{"compound": "Ba₃Zn₃Ga", "space_group": "C2/m", "method": "DFT (r2SCAN)", "nearest-neighbour bond length d(Zn–Ga) [Å]": 2.62, "smallest zinc–zinc separation d_min [Å]": 2.71, "nearest-neighbour bond length d(Ba–Zn) [Å]": 3.34}